Computed values

When tetragonal Ag2HgSnS4 [I-42m] is calculated with LDA, the Γ-point frequency of the computational cell's topmost phonon branch is 328.6 cm^-1.

We ran r²SCAN on monoclinic Al6SbAs5 [Cm] and found that its Γ-point frequency of the computational cell's topmost phonon branch is 398.6 cm^-1.

When tetragonal PtAg2Au [P4/mmm] is calculated with EAM (force field), the Γ-point frequency of the computational cell's topmost phonon branch is 200.3 cm^-1.

We ran PBEsol on tetragonal Sr2TiSnO6 [I4/m] and found that its Γ-point frequency of the computational cell's topmost phonon branch is 783.7 cm^-1.